First-principles data

LaCr2SiGeC (No. 99) by r2SCAN → net magnetization 0.58 μB/atom
Mn6Zn2CN (No. 225) by HSE06 → net magnetization 2.26 μB/atom
titanium vanadium cobalt phosphide (TiVCo2P2) (No. 115) by PBEsol → net magnetization 0.15 μB/atom
intermetallic NbNiCo4 (No. 216), keeping the NbRhCo4 lattice by r2SCAN → net magnetization 1.07 μB/atom